Simulation summary

DFT-r2SCAN run on Y24FeSi7 (Pm) finished: E_f = -0.42 eV per atom
r²SCAN+rVV10 run on Ta8InTe (P4/nmm) finished: E_f = -0.07 eV per atom
DFT-r2SCAN run on SrTa4O11 (P6322) finished: E_f = -3.22 eV per atom
DFT-PBEsol run on Lu3AgCu2S6 (P31m) finished: E_f = -1.35 eV per atom
r²SCAN+rVV10 run on DyY3S6 (P21/m) finished: E_f = -2.43 eV per atom
DFT-r2SCAN run on Zr4ON3 (Cmmm) finished: E_f = -2.11 eV per atom
HSEsol run on Ba12Zn11PdZr2S28 (Cm) finished: E_f = -1.63 eV per atom
DFT-r2SCAN run on FeCo6Ge3 (P21/m) finished: E_f = 0.00 eV per atom
DFT-r2SCAN run on ErBeAl (P6_3mc) finished: E_f = -0.31 eV per atom
r²SCAN+U run on BaMn6O12 (C2/m) finished: E_f = -2.12 eV per atom
r²SCAN+rVV10 run on CaAl12Si4O27 (P-3) finished: E_f = -3.29 eV per atom
optB86b-vdW run on CuZnTe2 (R3m) finished: E_f = -0.18 eV per atom